Calculated properties

[EAM (force field)] Ta-Ag-Al compound Ta₆AgAl in Pm-3, +1.5% (001) biaxial strain, out-of-plane dimension fixed: E_strained − E_unstrained = 9.995 meV atom⁻¹, mean biaxial stress (tension positive) = 5.611 GPa
[DFT (PBE)] rock-salt LaSe in Fm-3m: bulk modulus B_0 = 69 GPa [experiment: bulk modulus 74 GPa]
[PET-MAD-S 1.6 (machine-learned potential)] Ba2SnS4 in Ama2: bulk modulus B_0 = 31 GPa
[MACE-MPA-0 (machine-learned potential)] Ni₂PBr in P-6m2 (remark: doubtful: it includes the strain energy of another functional's geometry): formation energy = 0.04 eV atom⁻¹
[DFT (PBE)] Pb2ZrNbO6 in P4/mmm: density of states within about 0.2 eV of the Fermi energy = 0.339 states/eV per atom
[PBE0@PBE] ordered In₁.₅Ga₀.₅O₃ in R3, shear strain of +2.25% between the [0001] and [11-20] directions: calculated energy gap = 3.32 eV
[DFT (PBEsol)] KFeF3 in P4/mmm, +1.5% shear strain between [001] and [110]: calculated energy gap = 0.00 eV
[DFT (PBE)] zinc-blende GaSb in F-43m, -3% biaxial strain in the (111) plane: minimum optical phonon frequency ω_min at the Γ point (imaginary modes negative) = 218.4 cm-1
[SCAN] AuAlSSe in Cc: calculated energy gap = 1.73 eV
[DFT-LDA] Pt-Ag compound PtAg in P6₃/mmc: ⟨v_F⟩ = 8.617 10⁵ m/s
[DFT-LDA] HfCl4 in P2/c: calculated direct band gap = 3.824 eV
[DFT (PBEsol)] Cd₃Se₂Te in P3m1, biaxial ε_∥ = +2%, (0001) plane: E_strained − E_unstrained = 5.815 meV atom⁻¹, mean biaxial stress (tension positive) = 1.530 GPa
[DFT (PBEsol)] MoCr₂Si₆ (molybdenum chromium silicide) in C222, biaxial ε_∥ = -0.5%, (010) plane: E_strained − E_unstrained = 1.062 meV atom⁻¹, mean biaxial stress (tension positive) = -2.538 GPa
[PET-OMat-S (machine-learned potential)] Ni2Cu3Al in Pm, -2.4% biaxial strain in the (001) plane: E_strained − E_unstrained = 13.85 meV atom⁻¹, mean biaxial stress (tension positive) = -8.241 GPa
[r2SCAN meta-GGA] BaSrTi₂O₆ (barium strontium titanium oxide) in Amm2, uniaxially strained by -1.5% along [001]: calculated energy gap = 2.36 eV [experiment: Ba0.5Sr0.5TiO3 (alloy, Pm-3m): optical gap 3.05 eV (film, spin-coated at 5500 rpm on Si(100), annealed 850 C, reflectance Tauc plot)]
[SevenNet-l3i5 (machine-learned potential)] NbMoN₂ (niobium molybdenum nitride) in P-3m1: elastic constant C44 = 81.51 GPa
[SevenNet-0 (machine-learned potential)] Pt-In-Bi compound Pt₆InBi in P4/mmm, uniaxially strained by +0.75% along [001]: mean atomic volume = 17.4 Å³/atom
[DFT (PBE)] GeSSe, two-dimensional crystal (remark: doubtful): electron affinity χ = 5.92 eV
[PET-OMAD-S (machine-learned potential)] Ta₂Nb₂VMoN₆ in P-6, uniaxially strained by +1% along [0001]: mean atomic volume = 10.8 Å³/atom
[HSEsol] KNa₂Cl₃ (potassium sodium chloride) in Immm, uniaxially strained by +3% along [100]: calculated energy gap = 6.20 eV
[DFT-LDA] Cr2AlGaO6 in R3 (remark: not the ground state): total magnetic moment per atom = 0.60 Bohr magnetons per atom
[PET-OMat-S (machine-learned potential)] Co-Pd-Ni compound Co₂PdNi₃ in P3m1: elastic constant C44 = 75.41 GPa, ν_H = 0.293, aggregate compressional wave velocity V_P = 5.674 km/s, S-wave velocity of the polycrystalline material = 3.071 km/s, Debye temperature (elastic) = 449.6 K
[PET-OMat-S+D3(BJ) (machine-learned potential)] HfSiC₂ in P3m1: mean atomic volume = 13.0 Å³/atom
[DFT-LDA] LiLaSb₂O₇ in I-4m2: lattice parameter a = 3.874 Å, c lattice constant = 19.35 Å, density ρ = 5.732 g/cm3, average nearest-neighbor distance = 2.022 Å
[DFT (PBE)] Y₂S₂Te in I4₁md (remark: doubtful): effective mass of electrons = 2.18 m_e
[DFT (PBEsol)] ordered In₀.₁₂₅Al₀.₈₇₅N in P3m1, at the lattice parameters of GaAl₇N₈: harmonic average of the effective mass of holes over crystal directions = 0.832 m_e
[DFT (PBEsol)] Co-Fe compound CoFe in Pmm2, biaxial ε_∥ = -3%, (001) plane: total magnetic moment per atom = 2.09 Bohr magnetons per atom [experiment: unstrained CoFe (Pm-3m): saturation moment per atom 2.5 μB (0 K)]
[DFT (PBEsol)] ordered PbS₀.₅Se₀.₅ in P4/nmm: lattice parameter a = 4.248 Å, c lattice constant = 12.00 Å, density ρ = 8.057 g/cm3, average nearest-neighbor distance = 2.953 Å
[DFT (PBE)] MgZnSiSe₄ in C2/m (remark: doubtful: the gap is so narrow that the bands may be inverted): effective mass of electrons = 0.68 m_e
[DFT (PBEsol)] 3C-SiC in F-43m, +2.4% [001] uniaxial strain, lateral dimensions fixed (remark: doubtful): harmonic average of the effective mass of holes over crystal directions = 0.495 m_e [experiment: unstrained SiC (3C, F-43m): hole mass 0.45 m_e]
[DFT (PBE)] LiPdO₆Cl in P312 (remark: doubtful): harmonic average of the effective mass of holes over crystal directions = 4.275 m_e
[PBEsol+SOC] Ti₄Hf₂CN in P-3m1, at the lattice parameters of Ti₄V₂CN: density of states within about 0.2 eV of the Fermi energy = 0.743 states/eV per atom